Simulation summary

According to PBEsol, MoSSe in #164 (P-3m1 ordered phase, 10% dissimilar pairs) (remark: doubtful: it includes the strain energy of another functional's geometry) has an E − E(P-6m2 order, 30% unlike pairs) of -3.541 meV per atom. According to PBEsol, ScGaB2N4 in #111 (+0.8% uniaxial deformation along [110]) has a cell parameter a of 4.013 Å, a lattice parameter c of 4.446 Å, a theoretical density of 4.461 g/cc, a mean NN distance of 1.730 Å, a shortest N–X distance (X in the first shell) of 1.643 Å and a first-shell N bond distance (max.) of 1.655 Å. At the SevenNet-0 (machine-learned potential) level, Sr2ZrMnO6 in #123 (remark: not the ground state) shows an incompressibility of 138 GPa. According to PET-OMat-S (machine-learned potential), Mg3Ni3As4 in P-43m has a ΔH_f of -0.3 eV per atom.